A neutral N vacancy in Ti2GeN (R-3m) (28-atom cell, from the pure elements) was studied in HSE06 (remark: doubtful: it includes the strain energy of another functional's geometry), where its formation energy equals 4.03 eV.
Within MACE-MPA-0 (machine-learned potential), a neutral K vacancy in K2Pd3Se4 (Fddd) (36-atom cell, from the pure elements) is found to have a formation energy of 2.22 eV.
A neutral Zn vacancy (site 1 of 3) in Mg2CdZn3S6 (Cm) (48-atom cell, from the pure elements) was studied in PBEsol (remark: doubtful: it relaxed to a cell whose proportions differ from the given one's by over 8%), where its formation energy equals 4.48 eV.
A neutral vacancy on the N sublattice (site 3 of 4) in HfTi<sub>5</sub>N<sub>6</sub> (No. 123) (48-atom cell, from the pure elements) was studied in r2SCAN+SOC (remark: doubtful: it includes the strain energy of another functional's geometry), where its formation energy equals 3.09 eV.
Within PET-OMAD-S (machine-learned potential), a neutral vacancy on the Ta sublattice (site 3 of 4) in Ta<sub>2</sub>NbCN<sub>2</sub> (No. 8) (36-atom cell, from the pure elements) is found to have a formation energy of 4.53 eV.
A neutral Se antisite on the Te site in Cu<sub>3</sub>NbSe<sub>3</sub>Te (No. 160) (32-atom cell, from the pure elements) was studied in TM (remark: doubtful: it includes the strain energy of another functional's geometry), where its formation energy equals -0.32 eV.
Within MACE-MPA-0 (machine-learned potential), a neutral I self-interstitial in K<sub>2</sub>LaO<sub>6</sub>I (No. 225) (40-atom cell, from the pure elements) is found to have a formation energy of 4.98 eV.
A neutral F interstitial defect in Rb<sub>2</sub>LiAlH<sub>6</sub> (No. 164) (60-atom cell, from the pure elements) was studied in BEEF-vdW (remark: doubtful: it includes the strain energy of another functional's geometry), where its formation energy equals -3.18 eV.
A neutral vacancy on the In sublattice (site 3 of 6) in a sheet of In<sub>6</sub>Ga<sub>2</sub>TeSe<sub>7</sub> (32-atom cell, from the pure elements) was studied in r2SCAN, where its formation energy equals 2.46 eV.
Within r2SCAN, a neutral vacancy on the Tl sublattice (site 1 of 3) in Sr<sub>5</sub>Tl<sub>3</sub> (No. 69) (32-atom cell, Tl-rich) is found to have a formation energy of 1.43 eV.
Within HSE06, a neutral La interstitial in La2OS2 (Ibam) (30-atom cell, from the pure elements) (remark: doubtful: it includes the strain energy of another functional's geometry) is found to have a formation energy of 2.98 eV.
Within SevenNet-0 (machine-learned potential), a neutral vacancy on the Ag sublattice in Mg<sub>4</sub>RhPd<sub>2</sub>Ag (No. 166) (32-atom cell, from the pure elements) is found to have a formation energy of 0.55 eV.